First-principles data

Task: estimate the GGA-PBEsol result for YAgAu₂ in P4/mmm.
Answer: Debye characteristic temperature from elastic data 167.5 K

Q: What does GFN1-xTB (tight binding) give for SiSn in Pmma (+1.2% biaxial strain in the (001) plane)?
A: The strain energy per atom is 2.035 meV atom⁻¹ and the mean in-plane stress (negative in compression) is 1.003 GPa.

Q: What does MACE-MPA-0 (machine-learned potential) give for Sc2InS in R3m?
A: The bulk modulus B_0 is 67 GPa.

Task: estimate the r²SCAN result for NiCo₂Sn₂ in P3m1.
Answer: computed band gap E_g 0.00 eV